r²SCAN with HSE06 band edges predicts that iron at the aluminum position (Fe_Al) in mullite-type Bi2Al4O9 (4e position (0, 0, 0.26), grown under conditions most conducive to this defect) has a formation energy at the VBM for charge state +2 of -1.77 eV, a formation energy at the VBM for charge state +1 of -1.03 eV and a formation energy at the VBM for charge state 0 of 0.35 eV. r²SCAN with spin–orbit coupling predicts that monoclinic Ba3Ge2N2 in P21/m (remark: The undoped crystal's own electrons and holes change the coefficient by 10 μV/K or more up to 10²¹ per cm³ at 300 K, up to 10²¹ at 600 K and up to 10²¹ at 900 K, and the second set's often at heavier doping and lower temperature too. Those values, of which some even have their sign reversed, hang on the overlap, and on giving electrons and holes the same relaxation time. r2SCAN can close a real gap. HSE06 gives these bands no gap) has a S (undoped, highest-σ direction, 300 K) of -6 μV/K, an intrinsic S at T = 300 K along the principal axis with the second-largest σ of -3 μV/K and an intrinsic S at T = 600 K along the principal axis with the second-largest σ of -6 μV/K. r2SCAN gives the 197Au Mössbauer spectrum of Y7AuS5 in Cmcm an Au quadrupole splitting of -2.33 mm/s, an electric field gradient V_zz at Au of -19.9 ×10²¹ V/m² and an Au-site field-gradient asymmetry parameter of 0.82. r²SCAN with HSE06 band edges gives an oxygen interstitial (O_i) in triclinic La2Si2O7 in P1 (at the chemical potential limit most favorable to the defect) (remark: further charges may be stable) a formation energy at the VBM for charge state +2 of 1.03 eV.